compound & theory & remark & 0 K thermochemical limit for the reaction [eV] \\
\hline
gas-phase dissociative ionization e⁻ + V(O)Et3 → VEt3 + O⁺ + 2 e⁻ & r2SCAN-D4//ωB97X-D3(BJ) & not checked against measurements & 20.64 \\
gas-phase ion-pair formation e⁻ + P(NMe2)2 → P(NMe2)⁻ + NMe2⁺ (rearranged) + e⁻ & PBE0-D3(BJ)//ωB97X-D3(BJ) & not checked against measurements & 7.98 \\